Crystal & Space group & Functional & Remark & Result \\
\hline
CuHg2AlSe2S2 & Fmm2 & HSE06 & - & hole eff. mass (directional harmonic avg.) 0.291 m₀; mixing enthalpy with respect to I-42m CuHg2AlS4 and I-42m CuHg2AlSe4 7.347 meV atom⁻¹ \\
Ca4TeO3 & Pm-3m & SOGGA & - & hole eff. mass (directional harmonic avg.) 0.439 m₀; Voigt–Reuss–Hill shear modulus 47.36 GPa; aggregate Young's modulus Y (VRH) 115.3 GPa; frequency of the highest optical mode at Γ in the computed cell 419.6 1/cm; isotropic Poisson ratio (VRH) 0.217; longitudinal sound velocity v_l (polycrystalline) 6.002 km/s \\
Y6Al5InO18 & Cm & PBEsol & doubtful & hole eff. mass (directional harmonic avg.) 1.758 m₀ \\
B3N2P & C222 & PBEsol & - & hole eff. mass (directional harmonic avg.) 0.377 m₀; Voigt–Reuss–Hill shear modulus 248.0 GPa; aggregate Young's modulus Y (VRH) 569.2 GPa; isotropic Poisson ratio (VRH) 0.147; empirically predicted hardness H_V 37.45 GPa \\
Li2TlPO4 & I-42m & r2SCAN & doubtful & hole eff. mass (directional harmonic avg.) 0.909 m₀ \\
LiHfRhGe & F-43m & WC & doubtful & hole eff. mass (directional harmonic avg.) 0.638 m₀ \\
YAlAs2 & P3m1 & PBEsol & - & hole eff. mass (directional harmonic avg.) 1.198 m₀ \\
CaAl2Te4 & I422 & AM05 & - & hole eff. mass (directional harmonic avg.) 0.491 m₀ \\
ZrSe2Cl2 & P-1 & optB88-vdW & - & hole eff. mass (directional harmonic avg.) 2.041 m₀ \\
Sr2AuP & R-3m & r2SCAN & - & hole eff. mass (directional harmonic avg.) 0.722 m₀ \\
K2ZnCdSTe2 & Cm & TASK & - & hole eff. mass (directional harmonic avg.) 0.651 m₀ \\
Pt2P3N & P21 & rSCAN & doubtful & hole eff. mass (directional harmonic avg.) 0.247 m₀ \\
CdZn3Si2O8 & R-3m & r2SCAN & - & hole eff. mass (directional harmonic avg.) 1.124 m₀ \\
In2Al5P7 & R3m & PBEsol & - & hole eff. mass (directional harmonic avg.) 0.394 m₀; Voigt–Reuss–Hill shear modulus 40.93 GPa; aggregate Young's modulus Y (VRH) 105.0 GPa; C11 142.5 GPa; C12 53.03 GPa \\
H4SnNBr3 & R3 & r2SCAN & - & hole eff. mass (directional harmonic avg.) 0.397 m₀ \\
Y2S2Te & P-3m1 & r2SCAN-L & - & hole eff. mass (directional harmonic avg.) 0.435 m₀ \\
Pb2Sn2HgS5 & Cm & r2SCAN & doubtful & hole eff. mass (directional harmonic avg.) 0.646 m₀ \\
Be2Zn3Se4Te & R3m & r2SCAN & - & hole eff. mass (directional harmonic avg.) 0.368 m₀ \\
CdPbO3 & R-3 & r2SCAN+rVV10 & doubtful: the gap is so narrow that the bands may be inverted & hole eff. mass (directional harmonic avg.) 1.938 m₀ \\
MgAl2Se4 & I-4 & LDA & doubtful & hole eff. mass (directional harmonic avg.) 0.473 m₀ \\
MgAt2 & P42/nmc & r2SCAN+D3(BJ) & doubtful & hole eff. mass (directional harmonic avg.) 1.332 m₀ \\
Bi3Tl3Se2STe3 & Cm & r2SCAN & - & hole eff. mass (directional harmonic avg.) 0.229 m₀ \\
LiK2BiI6 & R3 & PBEsol+D3(BJ) & - & hole eff. mass (directional harmonic avg.) 0.928 m₀ \\
CaLaAgTe3 & P21/m & PBEsol & - & hole eff. mass (directional harmonic avg.) 0.364 m₀; Voigt–Reuss–Hill shear modulus 21.69 GPa; aggregate Young's modulus Y (VRH) 55.09 GPa; isotropic Poisson ratio (VRH) 0.270; longitudinal sound velocity v_l (polycrystalline) 3.347 km/s \\